Calculated properties

Y4Ga2N [No. 139] was studied in HSE06, where its density of states within about 0.2 eV of the Fermi level equals 0.379 states/eV per atom.